Within PBEsol+D3, Cs₃H₂F in I4/mmm is found to have an energy relative to the Cmcm phase of 0.62 meV atom⁻¹ and a directionally averaged hole effective mass (harmonic mean) of 0.760 mₑ. Within r2SCAN-L, MgPd3Cu2 in P-3m1 (+4.5% biaxial strain in the (10-10) plane) (remark: doubtful: the k-mesh, or the interpolation on it, may be too coarse) is found to have a D(E) averaged from about 0.2 eV below to about 0.2 eV above E_F of 0.237 states/eV per atom. Pt3Ni3PdSi2 in I-4m2 (at 6 GPa) was studied in AM05, where its D(E) averaged from about 0.2 eV below to about 0.2 eV above E_F equals 0.795 states/eV per atom. C10H2F4O2Se in P-1 was studied in PBEsol+D3(BJ), where its formation enthalpy equals -0.3 eV per atom. RhCo₂ in Fd-3m was studied in BEEF-vdW, where its volume per atom equals 12 A^3/atom. Within r2SCAN+rVV10, PtTeSe₄ in C2/m is found to have a lowest Γ-point phonon frequency excluding acoustic modes (imaginary reported as negative) of 71.95 1/cm. Within MACE-MPA-0 (machine-learned potential), MgHg₄Zn₂Te₇ in Imm2 is found to have a volume per atom of 35 A^3/atom. Within DFT-r2SCAN, Mo12Co3Ir in Fm-3 is found to have a D(E) averaged from about 0.4 eV below to about 0.4 eV above E_F of 0.874 states/eV per atom, a DOS spin polarization near E_F of -19.92 % and a max. atomic spin moment m_s of 1.750 Bohr magnetons. 2H-YCuO₂ (+2.4% biaxial strain in the (10-10) plane, other dimensions held) was studied in GW (G0W0@HSE06), where its computed smallest direct gap equals 4.347 eV. Fe₅PtPd₃Ni in P4mm (-1.5% biaxial strain in the (100) plane) was studied in DFT-PBEsol, where its volume per atom equals 13 A^3/atom. SiSe2 in I-42d was studied in r2SCAN+D3(BJ), where its Hill shear modulus equals 18.50 GPa, its Young's modulus (Voigt–Reuss–Hill average) equals 45.50 GPa, its elastic stiffness coefficient c11 equals 53.78 GPa, its elastic stiffness coefficient c12 equals -0.50 GPa and its elastic stiffness coefficient c13 equals 28.29 GPa. Within DFT (LDA), BaHfN2 in P4/nmm (remark: doubtful: it includes the strain energy of another functional's geometry) is found to have a formation enthalpy of -1.7 eV per atom. Within optB88-vdW, Mn2C in P63/mmc (on the lattice of Mn2N) is found to have a computed VBM–CBM gap of 0.0 eV. Within LAK, TaAg in P4/mmm is found to have a D(E) averaged from about 0.2 eV below to about 0.2 eV above E_F of 0.773 states/eV per atom and a mean Fermi speed of 5.842 10⁵ m/s. Within SG4, CuLi₂IrH₆ in P-3m1 is found to have a volume per atom of 9 A^3/atom. Within DFT-HSE06, Mg₄PdZn₂ in R-3m is found to have a volume per atom of 19 A^3/atom. Within DFT-PBEsol, MnSb₄ in Fmmm is found to have a formation enthalpy of 0.1 eV per atom. Within DFT-r2SCAN, Sc₆TeSe in Amm2 (+1% biaxial strain in the (001) plane) is found to have a volume per atom of 23 A^3/atom. Within r2SCAN+rVV10+SOC, C₄H₆N₂S₂Sn in Pmmn (at 2 GPa) is found to have a computed smallest direct gap of 3.956 eV. Within HSE06+D3(BJ), NbSnS₂Se₂ in C2/m (+4.5% shear strain between [010] and [001]) is found to have a D(E) averaged from about 0.2 eV below to about 0.2 eV above E_F of 0.320 states/eV per atom, a strain-induced change in total energy of 6.269 meV atom⁻¹ and a shear stress τ of 2.045 GPa. Within AM05, Zr₂MoGe₂ in P4/mbm is found to have a formation enthalpy of -0.7 eV per atom. CoNi6Sb in P4/mmm was studied in DFT-r2SCAN, where its D(E) averaged from about 0.2 eV below to about 0.2 eV above E_F equals 0.922 states/eV per atom, its DOS spin polarization near E_F equals -65.25 % and its max. atomic spin moment m_s equals 2.082 Bohr magnetons. Hg₅ZnS₄TeSe in Pm (on the lattice of Cd5ZnS4TeSe) was studied in mBJ, where its computed smallest direct gap equals 0.324 eV. InAlSb₂ in R3m (+1% biaxial strain in the (0001) plane) was studied in PET-OMAD-S (machine-learned potential), where its volume per atom equals 32 A^3/atom.